Calculated properties

When the aqueous cleavage of the Si-Ge bond of Si(GeH3)(OH)2-GeH3 (a cluster model of SiGe) by water (1 further explicit water, in pure water, direct path with no adduct) is calculated with ωB97M-V/C-PCM//B3LYP-D4 (remark: this method missed its lab check; the change with temperature is unreliable; ωB97M-V's barriers for Ge and SiGe are far above those from measured etch rates), the log10 of the Eyring rate constant per bond (s⁻¹) in pure water at 80 °C is -2.1 and the log10 of the Eyring rate constant per bond (s⁻¹) in pure water at 160 °C is -0.6. We ran r²SCAN on dissolved Mg in Mo2C [Pbcn] (rich limits set by the pure elements or spontaneous vacancies, ignoring other compounds) (remark: not checked against measurements) and found that its equilibrium interstitial diffusion activation energy Q in the Mo-rich limit, measured from its lowest-energy site is 5.91 eV and its equilibrium interstitial diffusion activation energy Q in the C-rich limit, measured from its lowest-energy site is 6.16 eV. When an O atom (bonded to 2 In and 2 Ga; to 1 In and 2 Ga without the defect; 3.20 Å from the defect) at an O vacancy (charge 0; the missing O was bonded to 2 In and 2 Ga; nearest metals In at 1.8 Å, Ga at 1.8 Å, In at 2.1 Å, Ga at 2.3 Å and Ga at 3.7 Å) in amorphous In-Ga-O with In:Ga = 2:1 is calculated with r²SCAN (remark: not checked against measurements; a learned potential made the glass; with the core hole its sign may differ), the O 1s BE shift (initial state only) vs. mean O BE of the defect-free film is -0.39 eV and the ΔE_B(O 1s, initial state) with respect to the same site in the defect-free cell is -0.34 eV. When an O atom (bonded to 4 Zn; 3.36 Å from the defect) at an O vacancy (charge 0; the missing O was bonded to 4 Zn; nearest metals Zn at 1.6 Å, Zn at 1.7 Å, Zn at 1.8 Å, Zn at 2.0 Å and Zn at 3.4 Å) in amorphous In-Zn-O with In:Zn = 1:5 is calculated with LAK on r2SCAN geometries (remark: such values missed their lab check; a learned potential made the glass), the ¹⁷O quadrupole coupling constant (C_Q) is -1.44 MHz. When gaseous BHMeCl (name: chloro(methyl)borane) is calculated with G0W0@ωB97X-D3(BJ)//ωB97X-D3(BJ), the binding energy of the occupied level numbered 7 from the HOMO, degenerate sets counted once is 17.1 eV. When a perovskite (SrHfO3)_8 cell with 1 Sr missing and W occupying 1 of the Hf positions (stress-free P1 structure, lowest-energy arrangement identified) is calculated with PBEsol (remark: not checked against measurements), the lowest optical phonon frequency ω(Γ) for the 39-atom cell with no LO-TO correction is 62 cm⁻¹ and the highest long-wavelength optical phonon frequency (39-atom cell, no longitudinal-transverse splitting) is 849 cm⁻¹. We ran HSE06 on r2SCAN geometries on a Ga atom (bonded to 5 O; 3.22 Å from the defect) at interstitial H (charge -1; as a hydroxyl; nearest metals Ga at 2.5 Å, Ga at 2.5 Å, Ga at 2.7 Å, Ga at 3.2 Å and Ga at 3.2 Å) in Ga2O3 in the amorphous phase (remark: such values missed their lab check; a learned potential made the glass; metals trap two of the electrons) and found that its ⁷¹Ga quadrupolar coupling constant C_Q is -19.4 MHz. We ran rev-vdW-DF2 on Si-terminated MnP-type RhSi(011) slab with O in a subsurface interstitial position (axes b < a < c, weakest-bound O of an adlayer of 5.1 atoms/nm² (4 per cell) moved below the surface to its most stable site 2.15 to 4.3 Å deep, other O atoms left on the surface) (remark: a host atom moved far off its site) and found that its vertical position of O above the clean surface's outermost atoms is -3.52 Å, its r(O–nearest Si) is 1.77 Å, its distance from O to its nearest O neighbor in the adlayer is 5.99 Å and its Bader charge on O is -1.48 e. We ran r2SCAN on HSE06 geometries on a pair made of a nitrogen atom occupying an oxygen lattice site and a nitrogen atom occupying an oxygen lattice site (NO–NO) in monoclinic ZnGaInO4 [No. 10] (Ga and Zn ordered in rows, charge +2, spin 1, on the O site with 2 Ga and 2 Zn at a mean 1.99 Å and the O site with 3 In and 1 Zn at a mean 2.12 Å, roughly C1 symmetry) (remark: the ground state is unsure) and found that its spin population summed over all Ga atoms is 0.06 electrons, its spin population summed over all In atoms is 0.04 electrons, its spin population summed over all N atoms is 1.61 electrons, its spin population summed over all O atoms is 0.18 electrons and its spin population summed over all Zn atoms is 0.10 electrons. When H_i in a-In-Al-Zn-O (In:Al:Zn = 3:1:2) (over 18 sampled electron-trap-capable sites, E_C − E_F = 0 eV) is calculated with DD-PBE0 (remark: a learned potential made the glass; not checked against measurements), the fraction of sites for which q = +1 is the stable charge state is 89 % and the fraction of sites for which q = -1 is the stable charge state is 11 %. When a pair made of a sodium atom occupying a magnesium lattice site and a titanium atom occupying a magnesium lattice site (NaMg–TiMg) in B1 MgO (charge 0, spin 1/2, about Cs symmetry, nucleus: Ti with 6 O at 1.98 to 2.12 Å, part of the defect and with the most spin) is calculated with r2SCAN on HSE06 geometries, the Voronoi spin population of the atom is 0.882 electrons. When an O atom (bonded to 3 In and 1 Zn; 3.25 Å from the defect) at an O vacancy with one H 2.7 Å away (charge -1; as H on metal; the missing O was bonded to 2 In and 2 Zn; the metals nearest to the vacant site are In at 1.7 Å, Zn at 1.9 Å, In at 2.0 Å, Zn at 2.7 Å and Ga at 3.6 Å) in amorphous In-Ga-Zn-O (In:Ga:Zn = 5:1:6) is calculated with r²SCAN (remark: not checked against measurements; a learned potential made the glass; it may ionize in a larger cell; metals trap two of the electrons, and in HSE06 such forms are almost never as stable as charge +1; without the cell's charged background, about 0.2 eV higher per unit of positive charge; with the core hole its sign may differ), the O 1s BE shift (initial state only) vs. mean O BE of the defect-free film is 0.11 eV and the ΔE_B(O 1s, initial state) with respect to the same site in the defect-free cell is -0.25 eV. When Hf-doped ferromagnetic Ni(100) (one Ni site substituted, 5.2 Å below the surface) is calculated with r2SCAN+rVV10 on rescaled rev-vdW-DF2 geometries (remark: the same calculation in rev-vdW-DF2 missed its lab check on pure metals), the E_f(Hf_Ni) vs. solid Hf and FM bulk Ni is -0.88 eV. When a free-standing ZrO2 slab (parent phase: non-polar orthorhombic Pbcn, orientation: (111), cation layers: 5) (HF adsorbed on both surfaces at 1 per 48 Å² each, indexed to lattice parameters 5.0, 5.6 and 5.2 Å) is calculated with r2SCAN+rVV10 (remark: not checked against measurements; the Pbcn crystal isn't quite a minimum; it may have no barrier to the lower form; sensitive to the arrangement of H; only metastable), the cation layer 1 effective coordination number (layers numbered from the higher-vacuum-level side) is 5.7, the cation layer 2 effective coordination number (layers numbered from the higher-vacuum-level side) is 6.1, the cation layer 3 effective coordination number (layers numbered from the higher-vacuum-level side) is 6.0, the cation layer 4 effective coordination number (layers numbered from the higher-vacuum-level side) is 5.7 and the cation layer 5 effective coordination number (layers numbered from the higher-vacuum-level side) is 5.3. When an O atom (neighbours Ga at 2.11 Å (which has 5 O), In at 2.18 Å (6 O), In at 2.18 Å (6 O), In at 2.31 Å (5 O)) in amorphous In-Ga-O with In:Ga = 1:2 (melt-quench model no. 2, without defects, 1 eV smearing, energy calibration from the experimental ZnO peak position) is calculated with r2SCAN with a full core hole (remark: such values missed their lab check; a learned potential made the glass), the O K-edge onset energy (σ = 0.25 Mb) is 531.37 eV, the absorption-weighted mean photon energy ⟨E⟩ at the O K edge from 528 to 548 eV is 538.08 eV, the O K-edge XANES peak energy (peak 1 of 4) is 533.5 eV, the O K-edge NEXAFS peak energy (2nd peak out of 4) is 535.1 eV, the position of the 3rd of 4 oxygen K-edge X-ray absorption peaks is 538.3 eV and the oxygen K-edge absorption peak energy (4th of 4 peaks) is 545.9 eV. We ran r2SCAN+rVV10 on zinc and titanium co-doped GaN, hexagonal BN-like polymorph with planarity enforced, 8.33% and 8.33% of cation sites respectively (lattice-matched in plane to wurtzite (0001), biaxially strained by -2%, one SQS supercell (Ga40Zn4Ti4N48)) and found that its average effective coordination number of N is 3.1 and its mean bond length around N is 1.828 Å. When the reaction Ti(CH3CH(CH3)O)4(g) + SiH4(g) → Ti(CH3CH(CH3)O)3(SiH3)(g) + CH3CH(CH3)OH(g) is calculated with ωB97X-D3(BJ), the entropy of activation at 298 K with respect to the free reactants (singlet channel, 1 bar standard state) is -145.9 J/(mol K) and the zero-point energy correction to the activation enthalpy from separated reactants (singlet pathway) is -2.2 kJ mol⁻¹. When intact adsorbed RuCpEt(CO)2 on clean TiN(100) (surface coverage 0.86 nm⁻²) is calculated with r2SCAN on r2SCAN+rVV10 geometries, the surface work function in the presence of the adsorbate is 2.95 eV. When the etch step *TiF + HCl(g) → *TiF-Cl + H (on 1 O), where Cl is shared with Ti (HCl splitting its H-Cl bond) on fluorinated TiO2(101) (anatase) bearing 5.2 terminal F/nm² and 5.2 bridging F/nm² (at a site with one Ti that starts bonded to O at 1.86, O at 1.93, O at 1.93, O at 1.96, O at 2.00 and F at 1.98 Å, 1.16 nm² cell) is calculated with RPBE//r2SCAN+rVV10 (remark: not checked against measurements), the adsorption energy E_ads before reaction (negative = exothermic) is 0.08 eV and the energy of reaction (infinitely separated reactants to product) is 2.05 eV. We ran HSE06 on a pair made of a barium atom occupying a hafnium lattice site and a sulfur atom occupying an oxygen lattice site (BaHf–SO) in monoclinic HfO2 (charge +1, spin 1/2, on the O site with 3 Hf at a mean 2.08 Å, about C1 symmetry, nucleus: O with 3 Hf at 2.04 to 2.13 Å, 2.46 Å from the atom with the most spin) (remark: this charge is never the stable one) and found that its p-orbital spin population in the atom's PAW sphere is 0.078 electrons. When N migration by the interstitial mechanism in Ti5Si3 [P63/mcm] (at the highest saddle for diffusion in three dimensions, N next to 2 Si and 3 Ti) is calculated with r²SCAN, the Bader charge on N is -1.98 e and the N Bader volume is 11.4 Å³. When a perovskite (BaZrO3)_8 cell with 1 O missing and Na occupying 2 of the Ba positions (lowest-energy configuration found, zero stress, Pmm2, pseudocubic axes a ≤ b ≤ c) is calculated with PBEsol on r2SCAN+rVV10 geometries (remark: not checked against measurements), the average BEC of Zr along a is 6.01 e, the average Z*_bb(Zr) is 6.05 e, the average dynamical effective charge of zirconium in the c direction is 5.54 e, the average BEC of O along a is -2.87 e, the average Z*_bb(O) is -2.90 e and the average dynamical effective charge of oxygen in the c direction is -2.75 e. We ran TASK on an O vacancy with added N near the interface of Al2O3 on Al0.25Ga0.75N(0001) (1.1 Å into the amorphous Al2O3 from interface 2, the N face, (000-1), of Al0.25Ga0.75N against Al2O3) (remark: one site in one model; shallow levels aren't counted) and found that its charge state with minimum formation energy at the Al0.25Ga0.75N VBM is 1 e and its favored charge state under n-type-limit conditions, E_F = E_C of Al0.25Ga0.75N is -1 e. We ran ωB97M-V//r2SCAN+rVV10 on Sn(NMe2)4 adsorbed on GaN(0001), with NH2 on three in four of the top Ga atoms and NH3 on the rest (adsorbed without dissociation, 0.95/nm²) (remark: not checked against measurements; the slab has an unscreened polarization field) and found that its adsorption energy (negative if bound) is -0.79 eV.